Simulation summary

| crystal | space group | method | result |
|---|---|---|---|
| GdTe2 | No. 129 | r2SCAN | μ_0M (r2SCAN) 0.00 T |
| mu-Mo6Co7 | - | r2SCAN | μ_0M (r2SCAN) 0.81 T; self-consistent r2SCAN anisotropy field -2.9 T; theoretical limit of the maximum energy product (self-consistent r2SCAN) 0 kJ/m³; self-consistent r2SCAN magnetic hardness parameter 0.00 |
| MnFe3Al4 | No. 123 | r2SCAN | μ_0M (r2SCAN) 0.06 T |
| Fe3Al2Ge | No. 194 | r2SCAN | μ_0M (r2SCAN) 0.00 T |
| Mn7GeN2 | No. 123 | r2SCAN | μ_0M (r2SCAN) 0.24 T; self-consistent r2SCAN anisotropy field -8.3 T; theoretical limit of the maximum energy product (self-consistent r2SCAN) 0 kJ/m³; self-consistent r2SCAN magnetic hardness parameter 0.00 |
| CuAu-I-type MnIr | - | r2SCAN | μ_0M (r2SCAN) 0.00 T |
| Mn4N3 | No. 123 | r2SCAN | μ_0M (r2SCAN) 0.08 T |
| MnAl5 | No. 167 | r2SCAN | μ_0M (r2SCAN) 0.00 T |
| MnCo5Ga2 | No. 139 | r2SCAN | μ_0M (r2SCAN) 1.31 T |
| Fe2Si | No. 164 | r2SCAN | μ_0M (r2SCAN) 0.00 T |
| Ca5Y3Mn3Ti5O24 | P1 | r2SCAN | μ_0M (r2SCAN) 0.31 T |
| Sc5MgCo4 | No. 166 | r2SCAN | μ_0M (r2SCAN) 0.08 T |